Relaxed structures from a DFT study of As on Ga's site at the Ga core of the 30° Shockley partial in GaP (F-43m)

They can include metastable forms and reference structures, such as a clean host or a free molecule. Learned potentials proposed many of the starting structures, and made any amorphous part.

Carriers that the clean core traps (288 Ga and 288 P atoms, charge +2), relaxed in r2SCAN:
576
Lattice="20.6184 -18.908 0.9328 19.5518 18.908 -0.8187 0 0 15.4207" pbc="T T T"
P 12.015 9.037 -0.339
Ga 27.62 9.828 -0.279
P 16.533 5.894 -0.173
Ga 25.431 6.682 -0.184
P 18.738 9.033 -0.158
P 25.409 9.034 -0.198
Ga 14.258 9.819 -0.227
Ga 20.964 9.815 -0.151
P 14.282 12.19 -0.21
P 21.068 2.741 -0.057
Ga 16.598 3.538 -0.105
Ga 23.277 3.533 -0.074
P 23.22 5.889 -0.137
Ga 18.763 6.674 -0.14
P 20.967 12.175 -0.123
Ga 16.526 12.967 -0.137
Ga 23.187 12.959 -0.148
P 16.585 15.332 -0.063
P 23.209 15.318 -0.08
Ga 18.83 16.132 -0.033
P 12.473 -0.444 0.142
Ga 14.629 0.395 0.057
Ga 21.185 0.385 0.056
Ga 12.495 -2.808 0.277
Ga 25.815 -2.763 0.258
P 28.165 -6.685 0.401
Ga 10.316 -6.057 0.448
P 30.425 -3.474 0.423
Ga 30.404 -5.868 0.496
P 10.347 -3.744 0.454
P 8.07 -6.74 0.566
Ga 5.862 -2.791 0.683
Ga 32.693 -2.711 0.811
P 5.903 -0.415 0.816
Ga 3.755 0.422 0.916
P 39.621 -0.405 1.036
Ga 37.42 0.403 1.088
P 4.059 2.77 1.148
P 32.845 -0.352 1.18
Ga 6.33 3.537 1.216
P 6.385 5.899 1.319
Ga 33.163 3.624 1.434
P 33.203 5.965 1.472
Ga 8.639 6.652 1.503
P 9.212 -0.603 1.614
P 10.986 2.693 1.626
P 30.953 2.896 1.621
Ga 28.746 6.75 1.627
P 28.742 9.088 1.635
Ga 10.894 9.844 1.564
Ga 13.214 3.525 1.736
P 13.162 5.887 1.662
P 26.554 5.911 1.736
Ga 15.4 6.674 1.739
P 15.385 9.037 1.712
Ga 24.296 9.816 1.739
P 17.725 2.746 1.847
Ga 26.595 3.555 1.809
P 19.883 5.888 1.797
Ga 22.104 6.673 1.791
P 22.077 9.031 1.774
Ga 17.62 9.818 1.766
P 17.635 12.181 1.792
P 24.292 12.171 1.763
Ga 19.866 12.968 1.813
P 28.882 -0.398 1.937
P 24.398 2.747 1.859
Ga 19.946 3.531 1.86
P 19.915 15.33 1.887
Ga 22.143 16.129 1.874
P 15.656 -0.4 2.038
P 22.314 -0.407 1.995
Ga 11.305 0.371 1.996
Ga 17.868 0.392 2
Ga 24.513 0.391 1.98
P 18.009 -16.14 2.104
Ga 20.238 -15.342 2.077
P 20.233 -3.545 2.115
Ga 15.781 -2.757 2.136
Ga 22.453 -2.765 2.124
P 20.297 -12.983 2.157
Ga 15.87 -12.171 2.215
Ga 22.531 -12.199 2.172
P 15.87 -9.819 2.241
P 22.55 -9.837 2.203
Ga 24.786 -9.06 2.249
Ga 18.092 -9.04 2.201
P 18.068 -6.684 2.188
P 24.776 -6.696 2.227
Ga 20.291 -5.903 2.176
P 13.575 -3.559 2.222
P 26.969 -3.547 2.218
Ga 30.932 0.635 2.235
Ga 13.615 -5.916 2.262
Ga 27.01 -5.912 2.301
Ga 9.189 -2.89 2.305
Ga 29.195 -2.727 2.266
P 29.279 -9.874 2.397
Ga 11.418 -9.064 2.37
P 11.405 -6.718 2.397
P 31.534 -6.679 2.453
Ga 6.956 -5.961 2.508
Ga 33.784 -5.921 2.642
P 6.973 -3.61 2.558
Ga 7.209 0.387 2.626
P 33.839 -3.552 2.715
Ga 36.105 -2.78 2.807
P 2.727 -0.41 2.847
Ga 0.533 0.405 2.894
P 36.329 -0.417 2.999
Ga 34.146 0.377 3.075
P 7.498 2.705 3.132
P 34.252 2.762 3.305
Ga 32.098 6.738 3.418
Ga 9.779 3.438 3.479
P 9.774 5.828 3.462
P 29.86 6.028 3.543
P 12.015 9.034 3.516
Ga 29.878 3.71 3.558
Ga 12.012 6.654 3.564
Ga 14.257 9.817 3.628
Ga 27.627 9.844 3.58
P 14.28 12.187 3.646
P 14.352 2.74 3.706
P 27.728 2.763 3.717
P 16.527 5.888 3.684
P 23.227 5.893 3.719
Ga 18.759 6.672 3.717
Ga 25.438 6.691 3.668
P 18.738 9.034 3.697
P 25.414 9.045 3.657
Ga 20.966 9.819 3.705
P 20.977 12.182 3.732
Ga 16.522 12.964 3.722
Ga 23.202 12.971 3.707
P 21.075 2.744 3.8
Ga 16.588 3.528 3.754
Ga 23.283 3.536 3.78
P 16.578 15.327 3.8
P 23.252 15.335 3.774
Ga 18.818 16.127 3.827
P 19.008 -0.402 3.925
P 25.612 -0.408 3.934
Ga 14.478 0.39 3.935
Ga 21.211 0.389 3.916
Ga 27.799 0.384 3.876
P 21.334 -16.138 3.997
Ga 16.911 -15.337 4.048
Ga 23.575 -15.342 4.015
Ga 19.117 -2.758 4.034
P 12.234 -0.418 4.04
P 16.966 -12.977 4.123
P 23.642 -12.982 4.102
Ga 19.191 -12.19 4.093
P 19.202 -9.83 4.125
Ga 21.43 -9.049 4.127
P 21.412 -6.689 4.112
Ga 16.957 -5.902 4.117
Ga 23.643 -5.913 4.14
P 23.587 -3.553 4.072
P 16.904 -3.546 4.06
Ga 12.441 -2.77 4.137
Ga 25.812 -2.762 4.11
Ga 25.885 -12.206 4.169
P 25.916 -9.838 4.19
Ga 14.763 -9.042 4.18
P 14.741 -6.691 4.173
P 12.548 -9.834 4.263
Ga 28.16 -9.058 4.298
P 28.171 -6.676 4.25
Ga 10.26 -5.895 4.312
Ga 30.41 -5.849 4.34
P 10.222 -3.507 4.324
P 30.44 -3.453 4.252
P 8.06 -6.714 4.425
Ga 5.933 -2.792 4.533
Ga 32.731 -2.746 4.644
P 6.179 -0.425 4.629
Ga 3.932 0.395 4.743
Ga 31.014 0.631 4.733
P 39.588 -0.411 4.91
P 33.065 -0.415 5.018
Ga 37.402 0.405 4.96
P 4.087 2.757 4.995
Ga 6.347 3.526 5.057
P 6.394 5.893 5.163
Ga 33.196 3.63 5.252
P 33.215 5.97 5.321
P 31.001 2.878 5.424
Ga 8.644 6.652 5.35
Ga 10.893 9.847 5.416
P 10.943 2.669 5.506
P 13.15 5.871 5.521
Ga 28.748 6.752 5.488
P 28.743 9.089 5.495
Ga 13.194 3.502 5.601
Ga 26.6 3.555 5.625
P 26.555 5.912 5.589
Ga 15.391 6.664 5.596
Ga 22.104 6.673 5.643
P 15.381 9.031 5.568
P 22.076 9.03 5.629
Ga 17.618 9.814 5.621
Ga 24.294 9.812 5.594
P 17.636 12.178 5.648
P 24.287 12.166 5.624
P 17.729 2.747 5.699
P 24.403 2.748 5.714
Ga 19.948 3.532 5.713
P 19.884 5.889 5.652
Ga 19.868 12.967 5.667
P 19.919 15.331 5.738
Ga 22.148 16.135 5.718
P 15.675 -0.405 5.836
P 29.085 -0.341 5.775
Ga 17.878 0.392 5.824
Ga 24.52 0.392 5.848
Ga 20.234 -15.337 5.933
P 22.319 -0.405 5.868
P 18.006 -16.137 5.957
P 20.296 -12.978 6.012
Ga 22.529 -12.19 6.028
P 18.07 -6.68 6.048
Ga 20.294 -5.901 6.034
P 13.578 -3.564 6.044
P 20.236 -3.543 5.977
Ga 15.782 -2.761 5.976
Ga 22.457 -2.762 5.982
Ga 11.177 0.362 6.045
Ga 15.879 -12.166 6.065
P 15.874 -9.815 6.099
P 22.553 -9.829 6.057
Ga 24.79 -9.051 6.106
Ga 18.096 -9.037 6.058
P 24.787 -6.685 6.081
Ga 13.619 -5.919 6.101
Ga 27.024 -5.897 6.15
P 26.997 -3.526 6.063
Ga 29.229 -2.69 6.097
P 29.281 -9.873 6.248
Ga 11.419 -9.067 6.188
P 11.408 -6.723 6.188
P 31.531 -6.676 6.302
Ga 6.949 -5.971 6.379
Ga 9.157 -2.887 6.374
Ga 33.785 -5.932 6.501
P 6.949 -3.625 6.454
P 33.84 -3.564 6.576
P 2.754 -0.402 6.646
Ga 36.101 -2.779 6.671
Ga 0.551 0.405 6.715
Ga 7.08 0.406 6.68
P 36.313 -0.412 6.887
Ga 34.143 0.437 6.928
P 7.46 2.734 7.009
P 9.154 -0.597 7.06
P 34.261 2.792 7.154
Ga 9.756 3.458 7.348
Ga 29.881 3.636 7.348
P 9.765 5.842 7.319
Ga 32.099 6.751 7.261
P 29.881 5.976 7.387
Ga 12.009 6.658 7.42
P 12.014 9.038 7.369
Ga 27.62 9.828 7.439
P 16.532 5.895 7.539
Ga 25.433 6.682 7.52
P 25.409 9.034 7.513
Ga 14.258 9.815 7.486
P 14.283 12.186 7.505
P 14.373 2.74 7.559
P 27.719 2.784 7.563
Ga 16.596 3.539 7.606
Ga 23.28 3.535 7.63
P 23.222 5.89 7.574
Ga 18.761 6.675 7.571
P 18.737 9.034 7.553
Ga 20.963 9.816 7.56
P 20.966 12.176 7.589
Ga 16.526 12.965 7.578
Ga 23.187 12.96 7.563
P 23.209 15.318 7.632
Ga 27.893 0.437 7.66
P 21.07 2.742 7.655
P 16.586 15.331 7.657
Ga 18.832 16.131 7.684
P 21.339 -16.139 7.846
P 18.975 -0.398 7.785
P 25.697 -0.398 7.773
Ga 14.627 0.395 7.768
Ga 21.189 0.386 7.774
Ga 16.93 -15.329 7.905
Ga 23.582 -15.345 7.86
P 23.644 -12.984 7.949
Ga 19.197 -12.185 7.949
P 16.889 -3.54 7.917
P 23.607 -3.542 7.926
Ga 19.106 -2.755 7.89
P 12.472 -0.443 7.853
P 16.972 -12.971 7.978
Ga 25.89 -12.215 8.018
P 19.208 -9.826 7.98
P 25.917 -9.844 8.043
Ga 14.755 -9.037 8.034
Ga 21.436 -9.044 7.983
P 14.727 -6.683 8.031
P 21.422 -6.684 7.967
Ga 16.947 -5.898 7.973
Ga 23.653 -5.905 7.993
Ga 12.494 -2.808 7.988
Ga 25.837 -2.758 7.956
P 12.53 -9.81 8.116
P 28.167 -6.681 8.104
P 30.423 -3.468 8.104
Ga 28.159 -9.064 8.151
Ga 10.315 -6.056 8.159
Ga 30.406 -5.867 8.196
P 10.346 -3.744 8.165
P 8.07 -6.74 8.282
Ga 5.862 -2.791 8.395
Ga 32.696 -2.781 8.488
P 5.903 -0.414 8.53
Ga 3.755 0.422 8.633
P 32.962 -0.406 8.806
P 39.627 -0.407 8.767
Ga 37.428 0.404 8.818
P 4.058 2.77 8.86
Ga 6.33 3.537 8.927
P 6.384 5.899 9.03
Ga 33.221 3.644 9.103
Ga 30.98 0.641 9.219
P 33.212 5.977 9.168
Ga 8.639 6.651 9.213
P 9.212 -0.603 9.324
P 10.986 2.693 9.336
P 30.993 2.922 9.301
Ga 28.759 6.727 9.331
P 28.748 9.07 9.348
Ga 10.893 9.841 9.273
Ga 13.213 3.526 9.446
P 13.161 5.888 9.372
P 26.558 5.912 9.443
P 15.384 9.037 9.426
Ga 24.296 9.815 9.448
Ga 26.593 3.561 9.486
P 19.882 5.889 9.507
Ga 15.399 6.674 9.451
Ga 22.102 6.675 9.499
P 22.077 9.031 9.484
Ga 17.62 9.817 9.478
P 17.635 12.181 9.506
P 24.293 12.17 9.473
Ga 19.866 12.967 9.526
P 17.724 2.746 9.557
P 24.404 2.747 9.564
Ga 19.944 3.532 9.568
P 19.915 15.329 9.603
Ga 22.144 16.129 9.588
P 15.653 -0.4 9.748
P 22.342 -0.403 9.705
P 28.993 -0.388 9.691
Ga 11.304 0.371 9.706
Ga 17.863 0.392 9.709
Ga 24.552 0.393 9.679
P 18.013 -16.137 9.816
Ga 20.244 -15.339 9.79
P 20.241 -3.541 9.825
Ga 15.78 -2.758 9.846
Ga 22.464 -2.761 9.832
P 20.3 -12.98 9.868
Ga 15.883 -12.165 9.918
Ga 22.534 -12.196 9.882
P 15.874 -9.815 9.949
P 22.554 -9.833 9.913
Ga 18.097 -9.036 9.91
P 18.072 -6.68 9.897
P 24.785 -6.688 9.937
Ga 20.296 -5.9 9.885
P 13.574 -3.56 9.932
P 26.992 -3.534 9.925
Ga 24.79 -9.055 9.959
Ga 13.614 -5.918 9.971
Ga 27.022 -5.908 10.008
Ga 9.189 -2.89 10.016
Ga 29.236 -2.755 9.981
P 29.278 -9.874 10.107
Ga 11.42 -9.068 10.077
P 11.405 -6.722 10.107
P 31.529 -6.68 10.16
Ga 6.955 -5.96 10.22
P 6.973 -3.61 10.269
Ga 7.211 0.388 10.337
Ga 33.78 -5.93 10.355
P 33.826 -3.554 10.428
Ga 36.091 -2.781 10.52
P 2.727 -0.41 10.565
Ga 0.532 0.405 10.617
P 36.265 -0.407 10.717
Ga 34.093 0.454 10.777
P 7.499 2.706 10.843
P 34.25 2.803 11.016
Ga 32.108 6.728 11.125
Ga 9.78 3.438 11.19
P 9.774 5.829 11.172
P 12.014 9.035 11.227
Ga 29.848 3.651 11.258
P 29.879 5.98 11.25
Ga 12.012 6.654 11.275
Ga 14.255 9.82 11.341
Ga 27.629 9.838 11.287
P 14.351 2.74 11.416
P 27.698 2.783 11.43
P 16.527 5.888 11.395
P 23.226 5.894 11.426
Ga 18.758 6.672 11.427
Ga 25.436 6.691 11.375
P 18.739 9.032 11.408
P 25.415 9.044 11.366
Ga 20.966 9.818 11.415
P 14.275 12.193 11.362
P 20.978 12.18 11.442
Ga 16.519 12.967 11.433
Ga 23.202 12.97 11.417
P 21.074 2.744 11.505
Ga 16.587 3.528 11.464
Ga 23.28 3.538 11.483
P 16.569 15.334 11.512
P 23.255 15.334 11.484
Ga 18.812 16.129 11.539
P 19.008 -0.402 11.628
P 25.661 -0.407 11.64
Ga 14.476 0.39 11.645
Ga 21.211 0.388 11.614
Ga 27.837 0.442 11.592
P 21.333 -16.138 11.712
Ga 23.575 -15.342 11.727
Ga 19.117 -2.759 11.742
Ga 16.931 -15.327 11.761
P 16.966 -12.97 11.835
P 23.641 -12.983 11.813
Ga 19.195 -12.186 11.804
P 19.203 -9.826 11.835
Ga 21.434 -9.046 11.837
P 21.417 -6.685 11.822
Ga 16.956 -5.904 11.827
Ga 23.649 -5.91 11.85
P 16.904 -3.548 11.769
P 23.6 -3.546 11.782
Ga 12.441 -2.771 11.847
Ga 25.83 -2.768 11.821
P 12.232 -0.419 11.75
Ga 25.884 -12.207 11.88
P 25.914 -9.84 11.901
Ga 14.763 -9.047 11.889
P 14.74 -6.695 11.883
P 12.547 -9.843 11.972
Ga 28.157 -9.064 12.009
P 28.165 -6.683 11.964
Ga 10.26 -5.899 12.022
P 10.222 -3.51 12.035
P 30.423 -3.48 11.981
P 8.061 -6.719 12.134
Ga 30.406 -5.878 12.059
Ga 5.934 -2.791 12.244
P 6.183 -0.425 12.339
Ga 32.695 -2.774 12.356
Ga 3.937 0.395 12.454
P 39.556 -0.407 12.621
P 32.939 -0.397 12.681
Ga 37.359 0.409 12.68
P 4.089 2.757 12.706
Ga 6.348 3.526 12.768
P 6.394 5.893 12.873
Ga 33.211 3.641 12.986
P 33.208 5.975 13.041
Ga 8.644 6.651 13.061
Ga 10.894 9.843 13.13
Ga 30.961 0.642 13.166
P 10.944 2.669 13.216
P 30.982 2.925 13.184
P 13.15 5.871 13.232
Ga 28.752 6.734 13.196
P 28.745 9.075 13.197
Ga 13.194 3.502 13.311
P 26.551 5.916 13.298
Ga 15.391 6.665 13.306
P 15.381 9.031 13.278
P 22.076 9.028 13.339
Ga 17.618 9.814 13.331
Ga 24.294 9.811 13.304
P 24.288 12.164 13.334
P 17.729 2.746 13.408
P 24.39 2.747 13.42
Ga 19.949 3.531 13.422
Ga 26.578 3.566 13.362
P 19.884 5.888 13.361
Ga 22.104 6.672 13.353
P 17.635 12.179 13.356
Ga 19.868 12.967 13.375
P 19.92 15.33 13.444
Ga 22.149 16.135 13.426
P 15.674 -0.406 13.544
Ga 17.878 0.391 13.53
Ga 24.51 0.391 13.544
Ga 20.231 -15.338 13.647
P 22.312 -0.408 13.562
P 28.969 -0.396 13.565
P 17.997 -16.137 13.676
P 20.292 -12.979 13.725
Ga 22.526 -12.192 13.739
Ga 20.292 -5.903 13.744
P 20.234 -3.545 13.684
Ga 15.782 -2.762 13.685
Ga 22.455 -2.765 13.689
Ga 15.879 -12.167 13.781
P 15.871 -9.817 13.811
P 22.55 -9.831 13.768
Ga 24.787 -9.056 13.817
Ga 18.094 -9.038 13.769
P 18.068 -6.682 13.758
P 24.782 -6.69 13.794
Ga 13.618 -5.922 13.811
P 13.577 -3.566 13.753
P 26.985 -3.538 13.787
Ga 11.178 0.362 13.755
Ga 11.419 -9.073 13.899
P 11.408 -6.728 13.897
Ga 27.019 -5.911 13.868
Ga 29.228 -2.762 13.856
P 29.28 -9.874 13.96
P 31.529 -6.681 14.021
Ga 6.95 -5.971 14.086
Ga 9.158 -2.888 14.084
Ga 33.776 -5.916 14.216
P 6.95 -3.626 14.162
P 33.815 -3.54 14.301
P 2.752 -0.402 14.35
Ga 36.082 -2.774 14.381
Ga 0.548 0.405 14.416
Ga 7.083 0.406 14.39
P 36.232 -0.402 14.591
Ga 34.04 0.442 14.716
P 7.462 2.734 14.72
P 9.156 -0.597 14.77
P 34.237 2.797 14.893
P 9.766 5.841 15.03
Ga 32.09 6.747 14.992
Ga 9.757 3.459 15.059
P 29.867 5.983 15.108
Ga 12.01 6.657 15.131
Ga 29.847 3.647 15.156
P 14.375 2.739 15.269
P 27.689 2.78 15.282
Ga 27.797 0.433 15.449
P 18.972 -0.4 15.49
P 25.623 -0.407 15.481
P 21.339 -16.14 15.555
Ga 16.915 -15.332 15.624
Ga 23.582 -15.346 15.569
P 23.591 -3.551 15.636
P 16.887 -3.542 15.626
Ga 19.104 -2.757 15.598
P 16.963 -12.974 15.694
P 23.643 -12.986 15.659
Ga 19.19 -12.189 15.662
Ga 25.889 -12.217 15.728
P 19.203 -9.83 15.691
Ga 14.752 -9.039 15.748
Ga 21.431 -9.049 15.694
P 14.725 -6.685 15.741
P 21.415 -6.689 15.678
Ga 16.946 -5.9 15.684
Ga 23.644 -5.912 15.706
P 12.527 -9.813 15.83
P 25.915 -9.847 15.754
Ga 28.157 -9.067 15.864
